[RPBE//rev-vdW-DF2] reaction Ru(CH2CHCH2)2(cod)* → Ru(CH2CHCH2)(cod)* + CH2CHCH2* on Ru(0001), cod: 1,5-cyclooctadiene (remark: it probably has a faster way to split; only an estimate, as no saddle converged): transition-state energy relative to the gas-phase reactant = 0.92 eV
[r2SCAN+rVV10] bare W(110) slab, reaction C4H12NSi* + H2 → C4H13NSi + H* at a full inhibitor layer of bis(dimethylamino)dimethylsilane (bound by SiMe2(NMe2)2 → SiC4H12N* + C2H6N*; 1.3 per nm²), cell footprint 1.48 nm² (remark: the saddle covers only an earlier part of the step; the saddle may be that of another motion): H–Si separation at the saddle point for the bond that forms = 3.78 Å, H-H distance at the transition state, for a bond that the reaction breaks = 0.75 Å, smallest of the 3 scissile silicon–tungsten bond distances at the transition state = 2.56 Å, longest silicon–tungsten distance in the transition state among the 3 such bonds broken in the reaction = 2.84 Å, dTS(C–W) of the bond cleaved in the reaction = 2.74 Å, dTS(N–W) of the bond cleaved in the reaction = 2.27 Å
[PBE0-D3(BJ)/SMD//B3LYP-D4 with 12 explicit outer waters] [Bi(H₂O)₈]³⁺ + C₃H₄N₂ ⇌ [Bi(C₃H₄N₂)(H₂O)₇]³⁺ + H₂O in water, ligand, in any protonation state: imidazole (remark: the same calculation in ωB97M-V/SMD missed its lab check; the method's mean absolute error on like measurements is 2.2 log units): log stability constant (log₁₀ K) at 25 °C = 2.4
[r2SCAN+rVV10] low-k organosilicate glass (SiCOH) with a 1:1 CH3:Si ratio (Si₂₂C₂₂O₃₃H₆₆ supercell), one CO molecule, static structure, most stable location in one simulation box, center-to-nearest-atom distance in undisturbed glass: 2.31 Å, shortest contact: O···H 2.62 Å (remark: the glass is a bond-switching model): net AIM charge on the molecule = -0.02 e, intramolecular bond length = 1.138 Å, largest single-atom displacement of the glass network = 1.72 Å, glass strain energy = 0.03 eV
[RPBE-D3//r2SCAN+rVV10] AlCl₃ adsorbed at the bare (110) facet of InAs, molecular adsorbate, areal density 0.64 nm⁻² (remark: the same calculation in r2SCAN+rVV10 missed its lab check): adsorption energy with respect to 1/2 Al₂Cl₆(g) = -1.24 eV
[harmonic transition-state theory on optB88-vdW//rev-vdW-DF2] the reaction Mo(NH2)Br3* → Mo(NH)Br3* + H* on Mo/N-terminated β-Mo2N(001) (remark: the same calculation in rev-vdW-DF2 missed its lab check on barriers): base-10 logarithm of the forward reaction rate constant in s⁻¹ at 200 °C = 1.4, base-10 logarithm of the forward reaction rate constant in s⁻¹ at 300 °C = 3.5, base-10 logarithm of the forward reaction rate constant in s⁻¹ at 400 °C = 5.0
[RPBE on r2SCAN geometries] columbium (Nb) (space group Im3̄m), slip by 1/2[111̄] on the (112) plane (remark: not checked against measurements): unstable stacking-fault energy, relaxed only along the normal = 746 mJ/m²
[r2SCAN+rVV10] Hf₀.₅Zr₀.₅O₂ (polar orthorhombic Pca2₁) doped with Al on 6.25% of the cation sublattice and charge-balanced by vacancies on 1.56% of O sites, (001) film with εxx = εyy = +2% in the film plane, one quasirandom Hf₁₅Zr₁₅Al₂O₆₃ supercell, monodomain, index 1 for the long axis, index 3 for the polarization direction relative to fluorite: clamped-ion contribution to the piezoelectric constant e33 = 0.49 C/m2, internal-strain contribution to the piezoelectric constant e33 = -2.30 C/m2, clamped-ion elastic stiffness constant c33 = 423 GPa
[r2SCAN with spin–orbit coupling + Boltzmann transport with a constant mean free path] Ni2 Sb2 Sr1 (space group I4/mmm), r2SCAN-optimized geometry (remark: not checked against measurements): three-axis-averaged transverse orbital Δρ/ρ(0) at Bℓ = 100 T nm (ℓ the mean free path) = 0.65 %, three-axis-averaged transverse orbital Δρ/ρ(0) at Bℓ = 1000 T nm (ℓ the mean free path) = 24 %, longitudinal orbital magnetoresistance Δρ/ρ at Bℓ = 100 T nm, averaged over three axes = 0.15 %, longitudinal orbital magnetoresistance Δρ/ρ at Bℓ = 1000 T nm, averaged over three axes = 6.1 %
[rev-vdW-DF2//r2SCAN+rVV10] Mo(110) bearing 0.9 terrace F per nm², etch step *Mo + *F → MoF(g) (the Mo is an adatom, and takes F from the terrace), simulation cell with a 1.12 nm² cross-section parallel to the surface (remark: not checked against measurements; a higher saddle may lie on the way; the open-shell product is less sure): Ea,overall (largest rise from any state to a later one, incl. desorption) = 5.55 eV
[harmonic transition-state theory on r2SCAN+rVV10//rev-vdW-DF2] bond-breaking step that turns adsorbed CH₂C into adsorbed CHC plus hydrogen adatom on Al/Ir-terminated IrAl(110) (remark: the same calculation in rev-vdW-DF2 missed its lab check on barriers): base-10 logarithm of the forward reaction rate constant in s⁻¹ at 200 °C = 4.3, base-10 logarithm of the forward reaction rate constant in s⁻¹ at 300 °C = 5.9, base-10 logarithm of the forward reaction rate constant in s⁻¹ at 400 °C = 7.0, log10 of the reverse reaction rate per site in s⁻¹ at unit coverages and 300 °C = 2.4
[PBE0-D3(BJ)/SMD//B3LYP-D4] hydrolysis of the Si–N bond in the silicon nitride cluster model Si(OH)₃-NH₂ by water in aqueous solution, 1 further explicit water, in pure water, associative path (remark: this method missed its lab check; ωB97M-V's Si-N barriers are far below those from measured etch rates): maximum Gibbs energy rise from the reactants or any minimum to a later transition state at 25 °C = 59.2 kJ/mol, log10 of the Eyring rate constant per bond (s⁻¹) in pure water at 25 °C = 2.4
[HSE06 on r2SCAN geometries] amorphous InGaZnO₄, Zn atom (bonded to 4 O; 3.76 Å from the defect) at an O vacancy (charge 0; the missing O was bonded to 2 Ga and 1 Zn; nearest metals Ga at 1.3 Å, Zn at 1.9 Å, Ga at 2.5 Å, Ga at 3.1 Å and Zn at 3.4 Å) (remark: such values missed their lab check; a learned potential made the glass; the sign means little, as η is near 1): nuclear quadrupole coupling constant C_Q of ⁶⁷Zn = 24.1 MHz
[r²SCAN] AlAs (space group F-43m), slip by 1/2[1-10] on (111), in the shuffle set, under 2% tensile biaxial strain in the plane (remark: not checked against measurements): unstable SFE with both in-plane and out-of-plane relaxation = 1203 mJ/m², position of the unstable stacking fault as a fraction of the slip vector (normal and lateral relaxation) = 0.5
[GGA-PBEsol] Ga2O3 (space group C2/m), β-gallia-type structure, axes b < c < a, β = 104°, in compression along [010], other stresses relaxed (remark: past the first instability in r2SCAN): compressive Cauchy stress at a compressive strain of 24% = 129.0 GPa, compressive Cauchy stress at a compressive strain of 26% = 152.4 GPa, compressive Cauchy stress at a compressive strain of 28% = 176.9 GPa, compressive Cauchy stress at a compressive strain of 30% = 198.5 GPa
[r2SCAN+rVV10] wurtzite Zn0.67Mg0.33O with Sn on 4.17% of the cation sites and compensating vacancies on 4.17% of the cation sites, stress-free, one quasi-random Zn28Mg16Sn2O48 cell, single domain (remark: not checked against measurements): piezoelectric coefficient e31 = -0.48 C/m2, piezoelectric coefficient e15 = -0.38 C/m2, thin-film piezoelectric stress constant e31,f (clamped) = -2.33 C/m2